Simulation summary

Formula	Case	Method	Remark	Quadrupole coupling C_Q of ²H [MHz]	Field-gradient asymmetry η
a-InGaZnO4 (low density, 5.53 g/cc)	H atom (neighbours Ga at 1.69 Å (which has 3 O), In at 1.92 Å (4 O); nearest O at 2.68 and 2.74 Å) at an O vacancy holding one H (charge -1; as H on metal; the missing O was bonded to 3 In and 1 Ga; nearest metals Zn at 1.4 Å, In at 1.8 Å, In at 2.3 Å, Ga at 3.0 Å and Ga at 3.5 Å)	HSE06 on r2SCAN geometries	such values missed their lab check, which had only other elements; a learned potential made the glass; metals trap two of the electrons, and in HSE06 such forms are almost never as stable as charge +1; includes a lasting rearrangement of the glass	0.065	0.35